At the r²SCAN+U level, A-phase vanadium dioxide in P4/ncc (temp. 600 K) shows a median mean free path of heat carriers of 25 nm, a median group velocity vg of the heat carriers of 3.6 km/s and a κ-weighted median phonon relaxation time of 5.0 ps.